Simulation summary

Calculations on Al₃Mn₄Mo₃Sc₂C₆ [P-62m, no. 189] (double counting: fixed, bands: r2scan, kelvin: 600) with r2SCAN+DMFT at 600 K with a fixed double counting yield a minimum of the magnetic-ion character at the VBM and at the CBM (DMFT, 0 if gapless or if the gap is set by a wide band) of 0.00 %.

Calculations on CuAl2-type FeGe₂ (u: 5.9, double counting: fixed, bands: pbesol, kelvin: 600) with PBEsol+DMFT at 600 K with U = 5.9 eV and a fixed double counting yield a minimum of the magnetic-ion character at the VBM and at the CBM (DMFT, 0 if gapless or if the gap is set by a wide band) of 0.00 %.